Calculated properties

We ran G0W0@ωB97X-D3(BJ)//ωB97X-D3(BJ) on gaseous P(NMe2)2 (name: bis(dimethylamido)phosphorus) (remark: not checked against measurements) and found that its BE of occupied level 13 (levels counted from the highest, degeneracies grouped) is 15.5 eV, its BE of occupied level 14 (levels counted from the highest, degeneracies grouped) is 15.8 eV, its BE of occupied level 15 (levels counted from the highest, degeneracies grouped) is 16.3 eV, its BE of occupied level 16 (levels counted from the highest, degeneracies grouped) is 17.9 eV, its BE of occupied level 17 (levels counted from the highest, degeneracies grouped) is 20.4 eV and its BE of occupied level 18 (levels counted from the highest, degeneracies grouped) is 21.7 eV.
We ran r2SCAN on HSE06 geometries on a Mg vacancy defect complexed with F at the O position (Vac<sub>Mg</sub>–F<sub>O</sub>) in magnesium oxide (MgO) (charge 0, spin 1/2, about C4v symmetry, nucleus: F with 5 Mg at 2.07 to 2.18 Å, part of the defect, 4.31 Å from the atom with the most spin) (remark: HSE06, which gave the structure, may spread the hole too far) and found that its Voronoi spin population of the atom is 0.000 electrons.
We ran ωB97M-V//r2SCAN+rVV10 on Si2H6 adsorbed on GaN(0001), with NH2 on three in four of the top Ga atoms and NH3 on the rest (coverage 0.95 per nm², intact) (remark: not checked against measurements; the slab has an unscreened polarization field) and found that its E<sub>ad</sub> (negative values indicate attraction to the surface) is -0.38 eV.
When an In atom (bonded to 5 O at 2.07 to 2.21 Å) in amorphous In-Zn mixed oxide with a molar In-to-Zn ratio of 5:1 (non-defective cell, melt-quench realization 7) is calculated with HSE06 on r2SCAN geometries (remark: such values missed their lab check, which had only other elements; a learned potential made the glass), the ¹¹⁵In quadrupole coupling C_Q (eQV_zz/h) is 210 MHz.
We ran HISS on Bi at the Zn position (Bi<sub>Zn</sub>) in zinc oxide (ZnO) (net magnetization 1 μB (q = +2), 0 μB (q = +1)) and found that its mass-weighted atomic displacement between the relaxed +2 and +1 charge states is 1.63 amu^½ Å and its largest single-atom relaxation between charge states +2 and +1 is 0.15 angstrom.
We ran r2SCAN with HSE06 band edges on Si at the Se position (Si<sub>Se</sub>) in ordered Mg<sub>0.25</sub>Zn<sub>0.75</sub>Se (No. 215) (chemically ordered alloy, elemental reservoirs (Δμ<sub>i</sub> = 0 for all species)) (remark: not checked against measurements) and found that its defect formation energy with E<sub>F</sub> halfway between the VBM and CBM is 4.51 eV and its energetically most favorable charge state, Fermi level halfway between VBM and CBM is 0.00 e.
We ran PBEsol ΔSCF on r2SCAN+rVV10 geometries on an F atom (bonded to Ta of the surface) of reacted CF3 (split into CF2 (on Ta) and F (on Ta)) on clean c-TaN(100) with a distorted structure (surface concentration Γ = 0.65 nm⁻²) (remark: its lab check passed, but had no case like this; the thin slab distorts; the surface is metastable, as it has a lower form; the slab is probably too thin, so it may be 0.4 eV off; other products may be lower) and found that its E<sub>B</sub>(F 1s) (E<sub>F</sub> = 0, calibrated to one experimental line) is 684.23 eV.
When the etch step (*O)2(*SiCl)SiCl + Cl(g) → (*O)(*SiCl)SiCl2 + *O• (Cl• breaking the Si-O back bond, from the Si side; O inserted in two of its back bonds) on silicon (100)-(2×1) with a single chlorine on each dimer atom (in-plane supercell area: 1.18 nm2) is calculated with r2SCAN+rVV10 (remark: its electronic state is in doubt; other bonds change too; the saddle covers only a later part of the step; without the halogen atom's spin-orbit coupling), the ZPE correction to the transition-state energy (vs. separated reactants) is -0.01 eV.
When an Al atom (bonded to 3 Cl, and to O of the surface) of intact adsorbed AlCl3 on clean m-ZrO<sub>2</sub>(-111) (surface concentration Γ = 0.75 nm⁻²) is calculated with HSE06 ΔSCF on r2SCAN+rVV10 geometries (remark: not checked against measurements; at best metastable, as a reacted form is lower), the Al 2p3/2 XPS peak shift in binding energy, referenced to Al with 3 bonded Cl neighbours in AlCl<sub>3</sub> vapour is -2.93 eV.
When Zr at the Al position complexed with Ga at the Al position (Zr<sub>Al</sub>–Ga<sub>Al</sub>) in corundum (aluminum oxide) (defect charge of -1) is calculated with r²SCAN (remark: such values missed their lab check), the average change in oxygen 1s binding energy from its perfect-crystal value for 3 atoms 1.9 Å from the defect center (initial-state approximation) is -1.31 eV, the average change in oxygen 1s binding energy from its perfect-crystal value for 2 atoms 2.6 Å from the defect center (initial-state approximation) is -0.33 eV, the initial-state O 1s core-level binding energy shift relative to the pristine crystal for an atom 2.7 Å from the defect center is -0.33 eV and the average change in oxygen 1s binding energy from its perfect-crystal value for 3 atoms 3.1 Å from the defect center (initial-state approximation) is -0.67 eV.
We ran HSE06 ΔSCF on r2SCAN+rVV10 geometries on an N atom (bonded to 2 C and Hf; one of 3 alike) of intact adsorbed Hf(NEtMe)4 on α-cristobalite SiO2(101) with 4.9 F per nm² (coverage 0.61 per nm²) (remark: not checked against measurements) and found that its XPS chemical shift of N 1s referenced to N bonded to 2 C and one Hf in TEMAHf vapor is 0.59 eV.
We ran rev-vdW-DF2 on an adlayer of NiCp on Al-terminated Ni2Al3(10-11) (periodic surface cell of 1.21 square nanometres) (remark: not checked against measurements) and found that its average formation energy per adsorbate at a coverage of 0.8 nm⁻², relative to bulk Ni and gas-phase CH<sub>4</sub> and H<sub>2</sub> is 3.54 eV, its average formation energy per adsorbate at a coverage of 1.7 nm⁻², relative to bulk Ni and gas-phase CH<sub>4</sub> and H<sub>2</sub> is 3.54 eV, its average formation energy per adsorbate at a coverage of 2.5 nm⁻², relative to bulk Ni and gas-phase CH<sub>4</sub> and H<sub>2</sub> is 3.65 eV, its average formation energy per adsorbate at a coverage of 3.3 nm⁻², relative to bulk Ni and gas-phase CH<sub>4</sub> and H<sub>2</sub> is 3.92 eV and its average formation energy per adsorbate at a coverage of 4.1 nm⁻², relative to bulk Ni and gas-phase CH<sub>4</sub> and H<sub>2</sub> is 4.50 eV.